Computed values

YB₂ (yttrium diboride) (space group I4/mmm) by PBEsol (remark: without LO-TO splitting) -> highest-frequency Γ mode without LO–TO splitting 1071 cm^-1
Mg₃Zn₃S₂Se₄ (space group Cm), +2% axial strain in the [010] direction by TASK -> theoretical band gap 3.66 eV
Cs₃RbAu₂P₂ (space group Pm) by r2SCAN -> me* 0.42 m0
Ca2SeTe (space group P4/mmm) by PBEsol -> formation energy per atom -1.81 eV/atom
Pt3Ag2Cu (space group P-3m1), -2% uniaxial strain along [11-20] by PBEsol -> N(E) within ~0.2 eV of EF 0.407 states/eV per atom, strain energy 5.379 meV per atom, uniaxial stress (tension positive) -6.051 GPa
Cd₂Hg₂SeTe₃ (space group R3m) by Stillinger-Weber (force field) -> cell volume per atom 32.2 Å^3/atom
Ca₆Se₃O₂ (space group C2/m), -0.5% biaxial strain parallel to (001) by r2SCAN -> a-axis lattice constant 6.562 angstrom, b-axis length 11.77 angstrom, unit-cell edge length c 6.712 angstrom, crystal density 3.411 g/cc, average nearest-neighbor distance 2.586 angstrom, shortest center-to-vertex distance in the Se coordination polyhedron 2.814 angstrom
Sc3CoIn2 (space group P4/mmm) by MACE-MPA-0 (machine-learned potential) -> formation energy per atom -0.42 eV/atom
HfNiP (space group P6̄m2), +1.2% biaxial strain parallel to (0001) by PET-OMAD-S (machine-learned potential) -> cell volume per atom 14.3 Å^3/atom
BSiPN₄ (space group R3) by PBEsol (remark: without LO-TO splitting) -> highest-frequency Γ mode without LO–TO splitting 1372 cm^-1
HfPtS₄ (space group P3̄m1) by LDA -> theoretical minimum direct band gap 1.000 eV
Ti₂AgAl₃ (space group P3m1) by r2SCAN (remark: without LO-TO splitting) -> highest-frequency Γ mode without LO–TO splitting 338 cm^-1
Zr₇Mo (space group P4/mmm), in the Ta₇Mo lattice by PBEsol (remark: doubtful) -> room-temperature resistivity 48.9 μΩ cm
Ti2Co (space group I4/mcm) by r2SCAN -> crystal density 5.815 g/cc, average nearest-neighbor distance 2.515 angstrom, a-axis lattice constant 5.841 angstrom, unit-cell edge length c 5.178 angstrom, mean distance d_avg of the 15 nearest atoms from the Ti site 2.939 angstrom
tetragonal yttrium disilicide, -1.5% biaxial strain parallel to (110) by r2SCAN (remark: without LO-TO splitting) -> highest-frequency Γ mode without LO–TO splitting 443 cm^-1
Al₄Sb₃As (space group R3̄m) by r2SCAN+rVV10 -> N(E) within ~0.2 eV of EF 0.395 states/eV per atom